Calculated properties

crystal	space group	system	theory	result
CoMn4Nb	F-43m	-	PBEsol	elastic constant C44 119.2 GPa; largest spin moment on one atom 0.540 μB; Poisson's ratio (Hill average) 0.312; longitudinal speed of sound in a polycrystal 6.814 km/s; transverse speed of sound in a polycrystal 3.562 km/s; elastic Debye temperature 523.4 K
SnAu6Pd	I4/mmm	using the PdAu6Ga cell parameters	PET-OMat-S (machine-learned potential)	elastic constant C44 25.89 GPa; Poisson's ratio (Hill average) 0.445; longitudinal speed of sound in a polycrystal 3.317 km/s; transverse speed of sound in a polycrystal 1.046 km/s; elastic Debye temperature 136.9 K
In5PtHf	P4/mmm	-	PET-OMat-S (machine-learned potential)	elastic constant C44 21.79 GPa; Poisson's ratio (Hill average) 0.370; longitudinal speed of sound in a polycrystal 3.259 km/s; transverse speed of sound in a polycrystal 1.480 km/s; elastic Debye temperature 175.3 K
TiW4	I4/m	-	PET-MAD-S 1.6 (machine-learned potential)	elastic constant C44 106.1 GPa; Poisson's ratio (Hill average) 0.287; longitudinal speed of sound in a polycrystal 4.615 km/s; transverse speed of sound in a polycrystal 2.522 km/s; elastic Debye temperature 332.4 K
ordered In0.6Ga0.4N	I-4m2	-	MACE-MPA-0 (machine-learned potential)	elastic constant C44 78.08 GPa; Poisson's ratio (Hill average) 0.299; Vickers hardness (empirical estimate) 8.580 GPa; longitudinal speed of sound in a polycrystal 5.533 km/s; transverse speed of sound in a polycrystal 2.964 km/s; elastic Debye temperature 406.8 K
AlPGeS	P3m1	using the AlPSiS cell parameters	PET-OMAD-S+D3(BJ) (machine-learned potential)	elastic constant C44 26.63 GPa; Poisson's ratio (Hill average) 0.236
Mg4RbPAs2	P4/mmm	using the CsMg4PAs2 cell parameters	MACE-MPA-0 (machine-learned potential)	elastic constant C44 1.90 GPa; Poisson's ratio (Hill average) 0.260
Ba3CaTa4Ir4	I4mm	-	PET-MAD-S 1.6 (machine-learned potential)	elastic constant C44 20.23 GPa; Poisson's ratio (Hill average) 0.251; longitudinal speed of sound in a polycrystal 2.980 km/s; transverse speed of sound in a polycrystal 1.719 km/s; elastic Debye temperature 188.5 K
MoErO4	I41/amd	-	MACE-MPA-0 (machine-learned potential)	elastic constant C44 27.69 GPa; Poisson's ratio (Hill average) 0.396; longitudinal speed of sound in a polycrystal 5.074 km/s; transverse speed of sound in a polycrystal 2.102 km/s; elastic Debye temperature 289.4 K
ordered CdSe0.8Te0.2	R3m	-	PET-MAD-S 1.6 (machine-learned potential)	elastic constant C44 13.19 GPa; Poisson's ratio (Hill average) 0.349; longitudinal speed of sound in a polycrystal 3.418 km/s; transverse speed of sound in a polycrystal 1.646 km/s; elastic Debye temperature 177.2 K
CdIn2SrCl6	R3	using the CaIn2CdCl6 cell parameters	PET-OMAD-S (machine-learned potential)	elastic constant C44 7.70 GPa; Poisson's ratio (Hill average) 0.433; longitudinal speed of sound in a polycrystal 3.010 km/s; transverse speed of sound in a polycrystal 1.036 km/s; elastic Debye temperature 115.7 K
CuAsN2	I-42d	-	r²SCAN	elastic constant C44 94.35 GPa; Poisson's ratio (Hill average) 0.314; longitudinal speed of sound in a polycrystal 6.583 km/s; transverse speed of sound in a polycrystal 3.431 km/s; elastic Debye temperature 511.6 K